Computed values

Calculations on the reaction Si-H* + AlMe2(OiPr) → Si-AlMe(OiPr)* + CH4 (ligand exchange on a hydrogen-ended surface) on H-terminated Si(111) (one H per surface Si atom) (cell area 1.15 nm²) with r²SCAN+rVV10 (remark: its k-points omit Γ, so the gap may be too wide) yield a lowest unoccupied level of the slab (after the step, with any gaseous product gone, relative to vacuum) of -3.15 eV.
Calculations on gaseous FeI(CO)2 (name: dicarbonyliodoiron) with PBE0-D3(BJ)//ωB97X-D3(BJ) (remark: not checked against measurements) yield a vertical ionization energy of 8.16 eV, an adiabatic ionization energy of 7.82 eV and an adiabatic electron affinity of 2.17 eV.